According to DFT-r2SCAN, a (11-1) slab of SrLa3Cr4O12 (Cm, monoclinic) (outermost layer 2 O, subsurface 2 Cr, 2 O and SrLa) has a vacuum work function of 5.69 eV. At the DFT-r2SCAN level, the (10-11) surface of Ca3Ga3Ge3O14 (P321) (ending in 2 O over Ga) shows a vacuum work function of 6.27 eV. According to r²SCAN+rVV10, the (100) surface of SmTe2 (P4/nmm) (ending in SmTe2 over SmTe2) has a vacuum work function of 5.26 eV. At the r²SCAN+rVV10 level, a (010) slab of Sc4Bi3Te (Cmmm, orthorhombic) (outermost layer Sc2BiTe, subsurface Sc2Bi2) shows a vacuum work function of 3.51 eV.